Calculated properties

Formula	Case	Functional	Remark	Hf 4f7/2 BE (vs. E_vac of the adsorbate-free surface, one-point calibration to experiment) [eV]
HfO2 (amorphous, 6.7 surface OH per nm²)	surface Hf atom (bonded to 7 O, and to F of the adsorbate; 1.6 Å below the adsorbate-free surface's top heavy atom) beside intact adsorbed SiF2, adsorbed at an areal density of 0.84/nm²	r²SCAN ΔSCF on r²SCAN+rVV10 geometries	its lab check passed, but had no case like this; one small patch, and a learned potential made the glass; its calibration, in a metal, may not carry over; less sure for a transition metal in a compound	21.52